DFT results

Compound	Space group	System	Method	Remark	Result
monoclinic PtVSe4	#12	-	MS2	doubtful: it includes the strain energy of another functional's geometry	formation energy from the elements -0.50 eV/atom
HfTa	Pm-3m	-1.5% biaxial strain in the (001) plane	hybrid DFT (HSE06)	doubtful	E(ε) − E(0) -9.299 meV atom⁻¹
Co2NiSi2	P3m1	-	PBEsol+DMFT	-	long-time d-shell moment in the paramagnet (maximum over sites) 1.255 μB; highest instantaneous on-site magnetic moment of the d electrons 1.706 μB; quasiparticle mass renormalization 2.734
LiScPdGe	P-43m	-	PET-OMat-S (machine-learned potential)	-	incompressibility 84 GPa